Computed values

Cu3TaTe4 (P-43m), temperature: 900, bands: hse06, doping: 19
functional: Boltzmann transport at a constant relaxation time (r²SCAN's bands fitted to HSE06's, with spin-orbit coupling)
n-type Seebeck coefficient S (10¹⁹ cm⁻³, 900 K, CRTA): -538 uV/K
conductivity mass of electrons (n = 10¹⁹ cm⁻³, T = 900 K): 1.52 m₀
Fermi surface complexity factor at an electron concentration of 10¹⁹ cm⁻³ and 900 K: 1.7
power factor S²σ at optimal electron doping at 900 K for a relaxation time of 10 fs: 37.5 μW/(cm K²)
doping-optimised n-type power factor along the most favourable axis at 900 K for a 10 fs scattering time: 37.5 μW/(cm K²)
n-type power factor anisotropy at 900 K (best-axis peak over worst-axis value at the same doping): 1.0

orthorhombic Rb1 Sb3 Sn3 (No. 62), temperature: 900, bands: hse06, doping: 19
functional: Boltzmann transport at a constant relaxation time (r²SCAN's bands fitted to HSE06's, with spin-orbit coupling)
n-type Seebeck coefficient S (10¹⁹ cm⁻³, 900 K, CRTA): -462 uV/K
conductivity mass of electrons (n = 10¹⁹ cm⁻³, T = 900 K): 0.62 m₀
Fermi surface complexity factor at an electron concentration of 10¹⁹ cm⁻³ and 900 K: 2.9
power factor S²σ at optimal electron doping at 900 K for a relaxation time of 10 fs: 49.1 μW/(cm K²)
doping-optimised n-type power factor along the most favourable axis at 900 K for a 10 fs scattering time: 118.7 μW/(cm K²)
n-type power factor anisotropy at 900 K (best-axis peak over worst-axis value at the same doping): 10.0

monoclinic Cu2 Mo1 O4 (No. 13), temperature: 900, bands: hse06, doping: 19
functional: Boltzmann transport at a constant relaxation time (r²SCAN's bands fitted to HSE06's, with spin-orbit coupling)
n-type Seebeck coefficient S (10¹⁹ cm⁻³, 900 K, CRTA): -622 uV/K
conductivity mass of electrons (n = 10¹⁹ cm⁻³, T = 900 K): 3.55 m₀
Fermi surface complexity factor at an electron concentration of 10¹⁹ cm⁻³ and 900 K: 1.3
power factor S²σ at optimal electron doping at 900 K for a relaxation time of 10 fs: 37.9 μW/(cm K²)
doping-optimised n-type power factor along the most favourable axis at 900 K for a 10 fs scattering time: 52.4 μW/(cm K²)
n-type power factor anisotropy at 900 K (best-axis peak over worst-axis value at the same doping): 2.1

Au3NbTe4 (P-43m), temperature: 900, bands: hse06, doping: 19
functional: Boltzmann transport at a constant relaxation time (r²SCAN's bands fitted to HSE06's, with spin-orbit coupling)
n-type Seebeck coefficient S (10¹⁹ cm⁻³, 900 K, CRTA): -622 uV/K
conductivity mass of electrons (n = 10¹⁹ cm⁻³, T = 900 K): 2.69 m₀
Fermi surface complexity factor at an electron concentration of 10¹⁹ cm⁻³ and 900 K: 2.0
power factor S²σ at optimal electron doping at 900 K for a relaxation time of 10 fs: 49.7 μW/(cm K²)
doping-optimised n-type power factor along the most favourable axis at 900 K for a 10 fs scattering time: 49.7 μW/(cm K²)
n-type power factor anisotropy at 900 K (best-axis peak over worst-axis value at the same doping): 1.0

orthorhombic Ge1 Sb1 Sc1 Te4 (No. 62), temperature: 900, bands: hse06, doping: 19
functional: Boltzmann transport at a constant relaxation time (r²SCAN's bands fitted to HSE06's, with spin-orbit coupling)
n-type Seebeck coefficient S (10¹⁹ cm⁻³, 900 K, CRTA): -408 uV/K
conductivity mass of electrons (n = 10¹⁹ cm⁻³, T = 900 K): 0.34 m₀
Fermi surface complexity factor at an electron concentration of 10¹⁹ cm⁻³ and 900 K: 9.3
power factor S²σ at optimal electron doping at 900 K for a relaxation time of 10 fs: 115.3 μW/(cm K²)
doping-optimised n-type power factor along the most favourable axis at 900 K for a 10 fs scattering time: 190.2 μW/(cm K²)
n-type power factor anisotropy at 900 K (best-axis peak over worst-axis value at the same doping): 11.0

tetragonal Al1 Na1 Te4 Zn2 (No. 121), temperature: 900, bands: hse06, doping: 19
functional: Boltzmann transport at a constant relaxation time (r²SCAN's bands fitted to HSE06's, with spin-orbit coupling)
n-type Seebeck coefficient S (10¹⁹ cm⁻³, 900 K, CRTA): -231 uV/K
conductivity mass of electrons (n = 10¹⁹ cm⁻³, T = 900 K): 0.21 m₀
Fermi surface complexity factor at an electron concentration of 10¹⁹ cm⁻³ and 900 K: 0.9
power factor S²σ at optimal electron doping at 900 K for a relaxation time of 10 fs: 19.7 μW/(cm K²)
doping-optimised n-type power factor along the most favourable axis at 900 K for a 10 fs scattering time: 26.1 μW/(cm K²)
n-type power factor anisotropy at 900 K (best-axis peak over worst-axis value at the same doping): 2.2

monoclinic Ge1 Se1 Sn1 Te1 (No. 11), temperature: 900, bands: hse06, doping: 19
functional: Boltzmann transport at a constant relaxation time (r²SCAN's bands fitted to HSE06's, with spin-orbit coupling)
n-type Seebeck coefficient S (10¹⁹ cm⁻³, 900 K, CRTA): -420 uV/K
conductivity mass of electrons (n = 10¹⁹ cm⁻³, T = 900 K): 0.28 m₀
Fermi surface complexity factor at an electron concentration of 10¹⁹ cm⁻³ and 900 K: 11.2
power factor S²σ at optimal electron doping at 900 K for a relaxation time of 10 fs: 123.2 μW/(cm K²)
doping-optimised n-type power factor along the most favourable axis at 900 K for a 10 fs scattering time: 257.5 μW/(cm K²)
n-type power factor anisotropy at 900 K (best-axis peak over worst-axis value at the same doping): 5.1

tetragonal Bi1 Sb3 Zn2 (No. 76), temperature: 900, bands: hse06, doping: 19
functional: Boltzmann transport at a constant relaxation time (r²SCAN's bands fitted to HSE06's, with spin-orbit coupling)
n-type Seebeck coefficient S (10¹⁹ cm⁻³, 900 K, CRTA): -478 uV/K
conductivity mass of electrons (n = 10¹⁹ cm⁻³, T = 900 K): 0.68 m₀
Fermi surface complexity factor at an electron concentration of 10¹⁹ cm⁻³ and 900 K: 2.9
power factor S²σ at optimal electron doping at 900 K for a relaxation time of 10 fs: 42.9 μW/(cm K²)
doping-optimised n-type power factor along the most favourable axis at 900 K for a 10 fs scattering time: 57.9 μW/(cm K²)
n-type power factor anisotropy at 900 K (best-axis peak over worst-axis value at the same doping): 4.5